## PdPtCo2Si4 in No. 6, neutral Si-on-Pd antisite defect, supercell of 32 atoms
DFT (PBE) results
density of electronic states g(E) within roughly 0.4 eV on either side of the Fermi level: 0.304 states/eV per atom

## B9GeAl2Sb12 in No. 8, dopants far apart
PBE+D3(BJ) results
density of electronic states g(E) within roughly 0.4 eV on either side of the Fermi level: 0.163 states/eV per atom

## Ni2Al5 in P63/mmc
DFT (PBEsol) results
density of electronic states g(E) within roughly 0.4 eV on either side of the Fermi level: 0.356 states/eV per atom

## Al2GaTl in No. 10
MS2 results
density of electronic states g(E) within roughly 0.4 eV on either side of the Fermi level: 0.427 states/eV per atom

## GaAuO2 in No. 194, Zn substitutional on Ga, Zn doping level: 12.5%
WC results
density of electronic states g(E) within roughly 0.4 eV on either side of the Fermi level: 0.155 states/eV per atom

## vacancy-ordered double perovskite WRb2Cl6 in No. 225
r2SCAN meta-GGA results
remark: doubtful: the average over energy may be far from the value at the Fermi level itself, and can even change the other way
density of electronic states g(E) within roughly 0.4 eV on either side of the Fermi level: 0.778 states/eV per atom

## Al4N2SbP in No. 6
r²SCAN+D3(BJ) results
density of electronic states g(E) within roughly 0.4 eV on either side of the Fermi level: 0.107 states/eV per atom

## MoTaC2 in No. 187
r2SCAN meta-GGA results
density of electronic states g(E) within roughly 0.4 eV on either side of the Fermi level: 0.479 states/eV per atom

## ordered Sn0.25Ge0.375Si0.375 in No. 156
RPBE results
density of electronic states g(E) within roughly 0.4 eV on either side of the Fermi level: 0.059 states/eV per atom

## HfTiSe4 in P-3m1, Cl substituting for Se (next to 3 Hf), 6.25% Cl
optB88-vdW results
density of electronic states g(E) within roughly 0.4 eV on either side of the Fermi level: 0.380 states/eV per atom

## 9R lithium metal in No. 166, neutral single vacancy (site 1 of 2), supercell of 48 atoms
DFT (PBEsol) results
density of electronic states g(E) within roughly 0.4 eV on either side of the Fermi level: 0.473 states/eV per atom

## D022 NbAl3 in I4/mmm, V substituting for Nb, 1 in 9
DFT (PBEsol) results
density of electronic states g(E) within roughly 0.4 eV on either side of the Fermi level: 0.169 states/eV per atom

## Al2NiCo in No. 123, Au substitutional on Ni, Au doping level: 12.5%
vdW-DF-C09 results
density of electronic states g(E) within roughly 0.4 eV on either side of the Fermi level: 0.512 states/eV per atom
degree of spin polarisation around E_F: 4.03 %
total spin magnetic moment of the cell: 4.167 μ_B
largest atomic spin magnetic moment: 0.520 μ_B

## VWS4 in No. 187, neutral W monovacancy, supercell of 24 atoms
PBE+D3(BJ) results
density of electronic states g(E) within roughly 0.4 eV on either side of the Fermi level: 0.595 states/eV per atom
degree of spin polarisation around E_F: -6.23 %
total spin magnetic moment of the cell: 2.837 μ_B
largest atomic spin magnetic moment: 0.577 μ_B

## AuNiMn2Sb2 in No. 160
DFT-LDA results
density of electronic states g(E) within roughly 0.4 eV on either side of the Fermi level: 0.357 states/eV per atom
degree of spin polarisation around E_F: 4.43 %
largest atomic spin magnetic moment: 4.029 μ_B

## WB4 in Immm, Mo substituting for W, under +1.5% of biaxial strain in the (001) plane, 1 in 6
r2SCAN meta-GGA results
density of electronic states g(E) within roughly 0.4 eV on either side of the Fermi level: 0.098 states/eV per atom

## L21 Ni2MnSb, Sn substitutional on Sb, 1 out of 8
DFT (PBEsol) results
density of electronic states g(E) within roughly 0.4 eV on either side of the Fermi level: 0.579 states/eV per atom
degree of spin polarisation around E_F: -12.72 %
total spin magnetic moment of the cell: 31.1 μ_B
largest atomic spin magnetic moment: 3.433 μ_B

## ordered Hf0.5Zr0.5C in No. 166, N substitutional on C, 1 out of 14
revPBE results
density of electronic states g(E) within roughly 0.4 eV on either side of the Fermi level: 0.150 states/eV per atom

## InGaPSb in Cm
vdW-DF results
density of electronic states g(E) within roughly 0.4 eV on either side of the Fermi level: 0.081 states/eV per atom

## beta-molybdenum ditelluride
DFT-LDA results
density of electronic states g(E) within roughly 0.4 eV on either side of the Fermi level: 0.374 states/eV per atom

## α-diplatinum silicide, neutral Pt monovacancy, supercell of 24 atoms
DFT (PBEsol) results
density of electronic states g(E) within roughly 0.4 eV on either side of the Fermi level: 0.315 states/eV per atom

## TaWO4 in Cmmm, Cl substituting for O (next to 1 Ta and 2 W), 25% Cl
DFT (PBEsol) results
density of electronic states g(E) within roughly 0.4 eV on either side of the Fermi level: 0.392 states/eV per atom

## TiNb2TaSi4 in Pmm2
DFT (PBE) results
density of electronic states g(E) within roughly 0.4 eV on either side of the Fermi level: 0.495 states/eV per atom

## ordered Zr0.25Ti0.75Si in No. 36, As substitutional on Si (site 3 of 3), 1 out of 16
DFT (PBE) results
density of electronic states g(E) within roughly 0.4 eV on either side of the Fermi level: 0.418 states/eV per atom

## Nb3V3As2 in R32
DFT (PBEsol) results
density of electronic states g(E) within roughly 0.4 eV on either side of the Fermi level: 0.663 states/eV per atom
mixing enthalpy with respect to Pm-3n V3As and Pm-3n Nb3As: 54.68 meV/atom

## Al2Ta3Ti3C4 in No. 156
r2SCAN meta-GGA results
density of electronic states g(E) within roughly 0.4 eV on either side of the Fermi level: 0.331 states/eV per atom

## Cu3Pd in No. 166, Zn substitutional on Pd, biaxial ε_∥ = -1% on (111), 25% Zn
vdW-DF2 results
density of electronic states g(E) within roughly 0.4 eV on either side of the Fermi level: 0.257 states/eV per atom

## TlPt5Si in No. 123, neutral Tl monovacancy, +2.25% biaxial epitaxial strain on (001) (ordered-phase indexing), 28-atom simulation cell
DFT (PBEsol) results
density of electronic states g(E) within roughly 0.4 eV on either side of the Fermi level: 0.653 states/eV per atom

## ordered InP0.75As0.25 in No. 166, neutral interstitial O atom, supercell of 32 atoms
r²SCAN+rVV10 results
density of electronic states g(E) within roughly 0.4 eV on either side of the Fermi level: 0.326 states/eV per atom

## BiAu2Pb6Ag6Sb in No. 38
revPBE results
density of electronic states g(E) within roughly 0.4 eV on either side of the Fermi level: 0.362 states/eV per atom

## Sn6CuAu5 in No. 12, Ag substitutional on Au (site 1 of 3), 1 out of 15
PBE+D3 results
density of electronic states g(E) within roughly 0.4 eV on either side of the Fermi level: 0.388 states/eV per atom

## TiSi (titanium monosilicide) in No. 65, Zr substitutional on Ti, 1 out of 16
DFT (PBE) results
density of electronic states g(E) within roughly 0.4 eV on either side of the Fermi level: 0.628 states/eV per atom